Calculated properties

Calculations on Mn on Ga's site next to Sc on Ga's site in wurtzite GaN (space group P63mc) (charge +2, spin 1, about Cs symmetry, nucleus: Sc with 4 N at 2.04 to 2.14 Å, part of the defect, 3.18 Å from the atom with the most spin) with DFT-HSE06 (remark: transition-metal guests' couplings missed their lab check) yield a principal ⁴⁵Sc hyperfine value (smallest in size) of 7.24 MHz, a principal ⁴⁵Sc hyperfine value (middle in size) of 8.48 MHz, a principal ⁴⁵Sc hyperfine value (largest in size) of 10.3 MHz and a core-polarization part of the isotropic ⁴⁵Sc hyperfine coupling of -0.55 MHz.
With DFT-HSE06, we obtain for a scandium atom occupying a hafnium lattice site complexed with a carbon atom occupying an oxygen lattice site in monoclinic HfO$_2$ (charge 0, spin 1/2, on the O site with 3 Hf at a mean 2.08 Å, about C1 symmetry, nucleus: Sc with 6 O at 2.11 to 2.22 Å and 1 C at 2.29 Å, part of the defect, 2.29 Å from the atom with the most spin) (remark: transition-metal guests' couplings missed their lab check) a principal ⁴⁵Sc hyperfine value (smallest in size) of 5.06 MHz, a principal ⁴⁵Sc hyperfine value (middle in size) of 6.64 MHz, a principal ⁴⁵Sc hyperfine value (largest in size) of 15.1 MHz and a core-polarization part of the isotropic ⁴⁵Sc hyperfine coupling of -0.79 MHz.